Computed values

When an N atom (bonded to 3 Si, and to Si of the surface) of intact adsorbed trisilylamine on dehydrated amorphous SiO2 with strained, exposed Si sites and 1.4 free OH/nm² (coverage 0.69 per nm²) is calculated with r2SCAN on r2SCAN+rVV10 geometries (remark: one small patch, and a learned potential made the glass; the surface is metastable, as it has a lower form; at best metastable, as a reacted form is lower), the ground-state QTAIM charge of N is -2.33 e, the Bader atomic charge q(N) in the core-hole final state, hole charge counted is -1.77 e and the number of electrons gained by the adsorbate on core-hole formation from Bader analysis, which overestimates the charge transfer is 0.15. We ran r2SCAN+rVV10 on r2SCAN geometries on the recoil ejection of Si(CH3) from the surface of Si(111), with one CH3 on each top Si atom (kick along the outward normal to the group Si(CH3) as a whole, which has 3 Si-Si bonds to the surface and whose Si lies 2.30 Å below the highest atom, 1.15 nm² cell at 0 K) (remark: the same calculation in r2SCAN missed its lab check on differences between elements' cohesive energies) and found that its frozen-geometry removal energy E_rem of neutral Si(CH3) is 6.95 eV.